Compound  Space group  Functional  Mixing energy relative to ScGeSbTe4 and ScGeSbSe4 in the R3m structure [meV atom⁻¹]
Sc2Ge2Sb2Te3Se5  Pm  rev-vdW-DF2  -3.238
ScGeSbTeSe3  Pm  rev-vdW-DF2  -21.37